First-principles data

Formula; Symmetry; Case; Method; Nearest-neighbor Pd-O distance (charge state 0) [Å]; Displacement of Pd from the lattice site in charge state 0 [Å]; Nearest-neighbor Pd-O distance (charge state -1) [Å]; Displacement of Pd from the lattice site in charge state -1 [Å]; Nearest-neighbor Pd-O distance (charge state -2) [Å]; Displacement of Pd from the lattice site in charge state -2 [Å]
MgAl2O4 spinel; Fd-3m; Pd on Mg's site; DD-RSH-CAM; 2.05; 0.06; 2.06; 0.22; 1.92; 0.80